{"compound": "F solute at the Σ3 (111)[1-10] STGB in fcc Ir", "system": "one segregated atom for every 0.77 nm² of boundary", "method": "r2SCAN", "remark": "not checked against measurements", "free-surface segregation energy, ΔE_seg^FS, relative to substitutional solute in bulk Ir, for the lowest-energy site on either fracture surface (negative = segregation favored) [eV]": -4.34}
{"compound": "Si at the Ir/TiN coincidence phase boundary with (111) planes facing each other and N-terminated TiN", "system": "1 solute per 1.02 nm², 16:13 surface unit cell match, twist angle 13.9°, TiN strain 0.8% and 0.8%", "method": "r2SCAN", "remark": "not checked against measurements; an idealized interface, with no sites tried inside the TiN", "fracture-surface segregation energy of a solute in Ir, from a bulk substitutional site to the Ir fracture surface, negative if bound [eV]": -1.34}